DFT results

## orthorhombic HfTa2Ru2B2 (Cmmm, orthorhombic)
r2SCAN results
formation energy: -0.7 eV per atom

## Cs2GeXeF6 (I4/mmm)
r²SCAN+rVV10 results
formation energy: -2.7 eV per atom

## orthorhombic Cs4Sb2Br3Cl9 (Amm2, orthorhombic)
HSEsol results
formation energy: -1.4 eV per atom

## orthorhombic NaBiTi2O6 (Pmc21, orthorhombic)
r2SCAN results
formation energy: -2.7 eV per atom

## monoclinic Zr3Be5Zn (Cm, monoclinic)
r2SCAN results
formation energy: -0.2 eV per atom

## orthorhombic RaSbI (Pnma, orthorhombic)
vdW-DF3-opt2 results
formation energy: -1.2 eV per atom

## cubic MgAu2Sn (Fm-3m, cubic)
PBE results
formation energy: -0.3 eV per atom

## orthorhombic BaSrSm2Se4S (Cmc21, orthorhombic)
PBE results
formation energy: -2.0 eV per atom

## LuVO3 perovskite
r2SCAN results
formation energy: -3.3 eV per atom

## triclinic CsCdAlTe3 (P1, triclinic)
r2SCAN results
formation energy: -0.8 eV per atom

## SrPbSiO3(SeO3) (Cm)
r2SCAN results
formation energy: -2.2 eV per atom

## monoclinic RbB2F7 (C2, monoclinic)
r2SCAN results
formation energy: -3.1 eV per atom

## rhombohedral Li3Ni5O8 (R-3m, rhombohedral)
r²SCAN+U results
formation energy: -1.4 eV per atom

## Na4Ni5O10 (C2/m)
r²SCAN+U results
formation energy: -1.3 eV per atom

## orthorhombic KBe4AsSe3 (Amm2, orthorhombic)
r²SCAN+rVV10 results
formation energy: -0.8 eV per atom

## orthorhombic Na2RhH7 (Cmcm, orthorhombic)
r2SCAN results
formation energy: -0.3 eV per atom